Within PBEsol, EuAu2Sn [Fm-3m] (+2.4% biaxial strain in the (110) plane) is found to have a cell volume per atom of 22 Å³/atom. orthorhombic CuGe3Te4 [Cmmm] (uniaxial strain ∥ [001]: +0.8%) was studied in PBE, where its maximum distance from Ge to its first-shell neighbors equals 3.013 Å and its mean strain normal to the load axis equals -0.230 %.